ωB97M-V//ωB97X-D3(BJ) run on the gas-phase dissociation SiH(NHtBu)2 → Si(NHtBu)2 + H (remark: not checked against measurements) finished: dissociation energy at 0 K = 1.59 eV
CCSD(T)//ωB97X-D3(BJ) run on separation of gas-phase Sn(CF₃) into neutral Sn and CF₃ fragments (remark: not checked against measurements; an atom's spin-orbit lowering may be too small) finished: dissociation energy at 0 K = 2.30 eV